B1 lanthanum monosulfide by r2SCAN -> electron-phonon coupling constant λ 0.421, mean free path of electrons at 300 K 6.533 nm
half-Heusler ScNiSb by LDA (remark: doubtful: the gap is so narrow that the bands may be inverted) -> harmonic average of the effective mass of holes over crystal directions 0.366 m_e
NiAs-type AuSn, -1.6% biaxial strain parallel to (112̄0) by PBEsol -> lattice strain perpendicular to the (112̄0) planes 1.886 %
Mg3ZnO4 (P4/mmm) by PBEsol -> elastic constant C33 284.7 GPa, elastic constant C44 125.9 GPa, ν_VRH 0.229, longitudinal sound speed in the polycrystalline material 8.365 km/s, transverse acoustic velocity vT in polycrystalline form 4.959 km/s, ΘD (elastic) 773.1 K
AlB2-type YB2 (P6/mmm), -1.2% biaxial strain in the (0001) plane by PBE -> D(E) averaged from about 0.2 eV below to about 0.2 eV above EF 0.331 states/eV per atom, average band velocity magnitude at EF 6.102 10⁵ m/s, isotropically averaged Drude plasma energy 5.313 eV, Drude ħω_p (ab-plane component) 5.547 eV, free-carrier plasma energy in the c direction 4.812 eV, directionally averaged resistivity–mean free path product 11.04 10⁻¹⁶ Ω m²
In₂GaN₃ (I4/mmm, no. 139) by PBEsol -> average volume per atom 11.6 Å³ per atom
2H-silver gallium oxide by r2SCAN0 -> calculated band-gap energy 3.16 eV [expt.: AgGaO2 (β, cristobalite type): band gap 2.18 eV]
ZrSiC₂ (R3m, no. 160) by PET-MAD-S 1.6+D3(BJ) (machine-learned potential) (remark: without LO-TO splitting) -> highest-frequency Γ mode without LO–TO splitting 787 1/cm
YAg₂Cd (Fm3̄m, no. 225) by PBEsol -> elastic constant C44 35.77 GPa, ν_VRH 0.382, longitudinal sound speed in the polycrystalline material 3.674 km/s, transverse acoustic velocity vT in polycrystalline form 1.608 km/s, ΘD (elastic) 198.4 K
NaAg2 (Fd-3m) by SevenNet-0 (machine-learned potential) (remark: without LO-TO splitting) -> highest-frequency Γ mode without LO–TO splitting 201 1/cm
Mo2GeSi (Fm-3m) by PBE (remark: doubtful: it includes the strain energy of another functional's geometry) -> formation energy 0.07 eV/atom
MgZn₂SSe₂ (I4̄m2, no. 119) by PBEsol -> cell parameter a 3.974 Å, c lattice constant 17.05 Å, mass per unit volume 4.254 g/cc, average nearest-neighbour interatomic distance 2.414 Å